Compound  Space group  Case  Theory  Result
Nb2PdS6  -  2D form  SevenNet-0 (machine-learned potential)  formation energy -0.78 eV/atom
Ru3IrO8  #10  -  r2SCAN meta-GGA  near-Fermi-level density of states (DOS, window half-width ≈ 0.4 eV) 0.487 states/eV per atom